{"compound": "Al3 Gd1", "space_group": "R-3m", "method": "r2SCAN meta-GGA", "shortest Al–Al bond length [Å]": 2.71, "nearest-neighbour Gd–Al distance [Å]": 3.03}
{"compound": "Ce3 Zn22", "space_group": "I41/amd", "method": "r2SCAN meta-GGA", "shortest Zn–Zn bond length [Å]": 2.53, "nearest-neighbour Ce–Zn distance [Å]": 3.08}